DFT results

Within r2SCAN+rVV10, Ru(0001) with W in a quarter of its top layer (remark: the added element's arrangement is assumed) is found to have an ε$_{d}$ − E$_{F}$ of surface-layer Ru of -1.48 eV and an ε$_{d}$ − E$_{F}$ of surface-layer W of -0.19 eV.